| formula | case | method | remark | zinc-67 hyperfine interaction along the principal axis of weakest coupling [MHz] | ⁶⁷Zn principal hyperfine coupling constant (intermediate in magnitude) [MHz] | zinc-67 hyperfine interaction along the principal axis of strongest coupling [MHz] |
|---|---|---|---|---|---|---|
| ZnO | $\mathrm{Rh_{Zn}}$ defect, charge +1, spin 1, about C3v symmetry, nucleus: Zn with 4 O at 1.94 to 2.01 Å, 2.99 Å from the atom with the most spin, mean of 3 alike | hybrid DFT (HSE06) | the isotropic part lacks core polarization | -1.55 | -1.90 | -1.94 |